Simulation summary

An O atom (of a hydroxyl; neighbours Zn at 2.06 Å (which has 5 O), In at 2.12 Å (6 O); H at 0.971 Å; 0.97 Å from the defect) at interstitial H (charge -1; as a hydroxyl; nearest metals In at 2.4 Å, Zn at 2.5 Å, In at 2.6 Å, Zn at 2.6 Å and Ga at 3.5 Å) in amorphous In-Ga-Zn oxide (In:Ga:Zn = 1:1:4) was studied in DFT-r2SCAN (remark: such values missed their lab check; a learned potential made the glass; it may ionize in a larger cell; metals trap two of the electrons, and in HSE06 such forms are almost never as stable as charge +1), where its quadrupole coupling C_Q of ¹⁷O equals -6.16 MHz and its field-gradient asymmetry η equals 0.60.
Within rev-vdW-DF2, the reaction Ir(cyclo[CCH2CH2CHCHCH2CH2CH])(EtCp)* → Ir(EtCp)* + cyclo[CCH2CH2CHCHCH2CH2CH]* on Si-terminated IrSi(011) (axes b < a < c) (remark: this method puts whole depositions too far uphill) is found to have a reaction energy (each species adsorbed separately) of -0.86 eV.